First-principles data

We ran LAK + Boltzmann transport on the (110) surface of AuAl2 in the fluorite structure after adsorption of one F atom per simulation cell (A = 153 Å² per surface cell) (remark: the same calculation in r2SCAN missed its lab check on pure metals; the bare face reconstructs in this cell) and found that its drift-momentum loss fraction 1 − p on electron scattering (specular = 0) is 0.395, its resistivity increase due to surface scattering times film thickness, per surface, for thick films, averaged over the direction of current flow is 7.02 μΩ cm nm, its thickness-normalised excess resistivity Δρ·d for one surface of a thick film, current in the [1-10] direction is 5.38 μΩ cm nm, its thickness-normalised excess resistivity Δρ·d for one surface of a thick film, current in the [001] direction is 8.66 μΩ cm nm, its diffuse scattering cross-section per defect, σ_diff is 17.5 Å² and its surface-defect resistivity increase times thickness, referred to the clean surface, per 1 nm⁻² of defects is 3.11 μΩ cm nm.

We ran r2SCAN + Boltzmann transport on a fluorite CoSi2(111) slab with 4.1 Cl atoms per nm² placed at random on its Si-terminated surface and then annealed (mean (n = 2), as-cut d_12 = 0.77 Å from top layer to next (Co) layer, surface cell A = 147 Å²) (remark: this method missed its lab check on pure metals) and found that its drift-momentum loss fraction 1 − p on electron scattering (specular = 0) is 0.832 and its resistivity size-effect coefficient per surface, Δρ × t, thick-film limit is 15.71 μΩ cm nm.

When flat (110) face of IrAl in the CsCl structure, with no adatoms or overlayer (A = 101 Å² per surface cell) is calculated with LAK + Boltzmann transport (remark: the same calculation in r2SCAN missed its lab check on pure metals), the drift-momentum loss fraction 1 − p on electron scattering (specular = 0) is 0.285, the resistivity increase due to surface scattering times film thickness, per surface, for thick films, averaged over the direction of current flow is 13.90 μΩ cm nm, the thickness-normalised excess resistivity Δρ·d for one surface of a thick film, current in the [001] direction is 1.62 μΩ cm nm, the thickness-normalised excess resistivity Δρ·d for one surface of a thick film, current in the [1-10] direction is 26.55 μΩ cm nm, the diffuse scattering fraction 1 - p before relaxation (0 for specular scattering) is 0.304 and the dρ/d(1/t) per surface in the thick-film limit for specularity parameter p = 0 is 48.82 μΩ cm nm.

We ran LAK + Boltzmann transport on CsCl-type RuSi(110) under a thin melt-quenched SiO2 layer (layer of 37 atoms per nm², mean of 2 samples, 96 Å² surface cell) (remark: the same calculation in r2SCAN missed its lab check on pure metals; a learned potential made the layer; a wider cell would probably scatter more) and found that its drift-momentum loss fraction 1 − p on electron scattering (specular = 0) is 0.546, its resistivity increase due to surface scattering times film thickness, per surface, for thick films, averaged over the direction of current flow is 17.64 μΩ cm nm, its thickness-normalised excess resistivity Δρ·d for one surface of a thick film, current in the [001] direction is 15.23 μΩ cm nm and its thickness-normalised excess resistivity Δρ·d for one surface of a thick film, current in the [1-10] direction is 20.09 μΩ cm nm.

When N/RhSi(010), MnP-type substrate, one adsorbed N atom per cell (A = 142 Å² per surface cell) is calculated with PBEsol + Boltzmann transport (remark: the same calculation in r2SCAN missed its lab check on pure metals), the drift-momentum loss fraction 1 − p on electron scattering (specular = 0) is 0.869, the resistivity increase due to surface scattering times film thickness, per surface, for thick films, averaged over the direction of current flow is 166.51 μΩ cm nm, the thickness-normalised excess resistivity Δρ·d for one surface of a thick film, current in the [100] direction is 282.09 μΩ cm nm, the thickness-normalised excess resistivity Δρ·d for one surface of a thick film, current in the [001] direction is 50.98 μΩ cm nm, the diffuse scattering cross-section per defect, σ_diff is 19.2 Å² and the surface-defect resistivity increase times thickness, referred to the clean surface, per 1 nm⁻² of defects is 36.70 μΩ cm nm.

We ran PBEsol + Boltzmann transport on fcc Cu(100) roughened by a compact island of about half a monolayer of its own atoms (A = 102 Å² per surface cell) (remark: the same calculation in r2SCAN missed its lab check) and found that its drift-momentum loss fraction 1 − p on electron scattering (specular = 0) is 0.483 and its resistivity size-effect coefficient per surface, Δρ × t, thick-film limit is 5.54 μΩ cm nm.

When hydrogen adsorption system on fcc rhodium (110) with one adsorbed atom per cell (A = 123 Å² per surface cell) is calculated with LAK + Boltzmann transport (remark: the same calculation in r2SCAN missed its lab check), the drift-momentum loss fraction 1 − p on electron scattering (specular = 0) is 0.540, the resistivity increase due to surface scattering times film thickness, per surface, for thick films, averaged over the direction of current flow is 3.21 μΩ cm nm, the thickness-normalised excess resistivity Δρ·d for one surface of a thick film, current in the [1-10] direction is 2.58 μΩ cm nm, the thickness-normalised excess resistivity Δρ·d for one surface of a thick film, current in the [001] direction is 3.84 μΩ cm nm, the diffuse scattering cross-section per defect, σ_diff is 2.1 Å² and the surface-defect resistivity increase times thickness, referred to the clean surface, per 1 nm⁻² of defects is 0.12 μΩ cm nm.

We ran r2SCAN + Boltzmann transport on the (110) face of NiAl in the CsCl structure beneath a thin ruthenium layer quenched from the melt (34×10¹⁸ atoms/m² layer, arithmetic mean of 2 samples, lateral supercell area 93 Å²) (remark: this method missed its lab check on pure metals; a learned potential made the layer; so thin a layer can crystallize, which makes the result depend on the cell; the samples are probably one ordered structure) and found that its drift-momentum loss fraction 1 − p on electron scattering (specular = 0) is 0.544, its resistivity increase due to surface scattering times film thickness, per surface, for thick films, averaged over the direction of current flow is 7.53 μΩ cm nm, its thickness-normalised excess resistivity Δρ·d for one surface of a thick film, current in the [001] direction is 4.51 μΩ cm nm and its thickness-normalised excess resistivity Δρ·d for one surface of a thick film, current in the [1-10] direction is 10.58 μΩ cm nm.

We ran PBEsol + Boltzmann transport on fcc Ir(100) under a thin melt-quenched SiO2 layer (layer of 38 atoms per nm², mean of 2 samples, 118 Å² surface cell) (remark: the same calculation in r2SCAN missed its lab check; a learned potential made the layer) and found that its drift-momentum loss fraction 1 − p on electron scattering (specular = 0) is 0.721 and its resistivity size-effect coefficient per surface, Δρ × t, thick-film limit is 5.30 μΩ cm nm.

We ran PBEsol + Boltzmann transport on fcc Rh(111) under a thin melt-quenched Si3N4 layer (layer of 48 atoms per nm², mean of 2 samples, 100 Å² surface cell) (remark: the same calculation in r2SCAN missed its lab check; a learned potential made the layer) and found that its drift-momentum loss fraction 1 − p on electron scattering (specular = 0) is 0.864 and its resistivity size-effect coefficient per surface, Δρ × t, thick-film limit is 4.51 μΩ cm nm.

We ran LAK + Boltzmann transport on Si/Ti-terminated FeB-type TiSi(001) with a flat, clean surface (terminated with the top layer 1.13 Å above the next (Si/Ti) layer, (1×1) surface cell) (remark: the same calculation in r2SCAN missed its lab check on pure metals) and found that its drift-momentum loss fraction 1 − p on electron scattering (specular = 0) is 0.212, its resistivity increase due to surface scattering times film thickness, per surface, for thick films, averaged over the direction of current flow is 11.27 μΩ cm nm, its thickness-normalised excess resistivity Δρ·d for one surface of a thick film, current in the [010] direction is 10.44 μΩ cm nm, its thickness-normalised excess resistivity Δρ·d for one surface of a thick film, current in the [100] direction is 12.10 μΩ cm nm, its diffuse scattering fraction 1 - p before relaxation (0 for specular scattering) is 0.216 and its dρ/d(1/t) per surface in the thick-film limit for specularity parameter p = 0 is 53.24 μΩ cm nm.

We ran PBEsol + Boltzmann transport on Al-terminated L12 Al3Li(100) with a flat, clean surface (primitive 2D unit cell of the surface) (remark: the same calculation in r2SCAN missed its lab check on pure metals) and found that its drift-momentum loss fraction 1 − p on electron scattering (specular = 0) is 0.071, its resistivity size-effect coefficient per surface, Δρ × t, thick-film limit is 1.05 μΩ cm nm, its diffuse scattering fraction 1 - p before relaxation (0 for specular scattering) is 0.071 and its dρ/d(1/t) per surface in the thick-film limit for specularity parameter p = 0 is 14.94 μΩ cm nm.